Simulation summary

InMe3 adsorbed on bare anatase TiO2(001), coverage 0.78 per nm², reacted: split into InCH3 (on O) and 2 × CH3 (on Ti), 2 In-C bonds opened | RPBE-D3//r2SCAN+rVV10 (remark: not checked against measurements; the real surface's reconstruction is left out; the surface is metastable, as it has a lower form; other products may be lower) | reactive chemisorption energy, gas-phase reference (negative = exothermic): -2.13 eV
WCl5/AlN(10-10), clean surface, coverage 1.08 per nm², reacted: split into WCl4 (on Al and N) and Cl (on Al), 1 W-Cl bond opened | r2SCAN+rVV10 (remark: not checked against measurements; other products may be lower) | reactive chemisorption energy, gas-phase reference (negative = exothermic): -6.48 eV
SiMe3Cl adsorbed on hydroxylated tetragonal SrTiO3(001), SrO-ended, with 3.3 OH that bridge two Sr and 3.3 lattice OH per nm², coverage 0.83 per nm², reacted: split into SiC3H9 (on O) and Cl (on Sr), 1 Si-Cl bond opened | HSE06-D3//r2SCAN+rVV10 (remark: not checked against measurements; the real surface's reconstruction is left out; the surface is metastable, as it has a lower form; other products may be lower) | reactive chemisorption energy, gas-phase reference (negative = exothermic): -2.62 eV
GaEt3 adsorbed on bare Cu2O(111), coverage 0.81 per nm², reacted: split into GaC4H10 (on O) and CuC2H5O (with CuO from the surface, unbound), 1 Ga-C bond opened | RPBE-D3//r2SCAN+rVV10 (remark: not checked against measurements; other products may be lower) | reactive chemisorption energy, gas-phase reference (negative = exothermic): -3.32 eV
InMe3 adsorbed on fluorinated α-Al2O3(0001), with 5.1 terminal F and 5.1 bridging F per nm², coverage 0.73 per nm², reacted: split into InC2H6 (on F) and CH3 (on Al), 1 In-C bond opened | ωB97M-V//r2SCAN+rVV10 (remark: not checked against measurements; other products may be lower) | reactive chemisorption energy, gas-phase reference (negative = exothermic): -2.09 eV
WF6 on clean Nb(110), coverage 0.81 per nm², reacted: split into WF4 (on Nb) and 2 × F (on Nb), 2 W-F bonds opened | r2SCAN+rVV10 (remark: this method missed its lab check; other products may be lower) | reactive chemisorption energy, gas-phase reference (negative = exothermic): -6.07 eV
SiH2I2/In0.5Ga0.5As(110), clean surface, coverage 0.69 per nm², reacted: split into SiH2I (on As) and I (on In), 1 I-Si bond opened | rev-vdW-DF2//r2SCAN+rVV10 (remark: the same calculation in r2SCAN+rVV10 missed its lab check; the alloy is an ordered stand-in; other products may be lower) | reactive chemisorption energy, gas-phase reference (negative = exothermic): -1.57 eV
O3 adsorbed on TiN(111), with a full layer of F in the places of the next N, coverage 1.08 per nm², reacted: split into O2 (on Ti) and O (on Ti), 1 O-O bond opened | vdW-DF2 (remark: not checked against measurements; an idealized termination; other products may be lower) | reactive chemisorption energy, gas-phase reference (negative = exothermic): -6.82 eV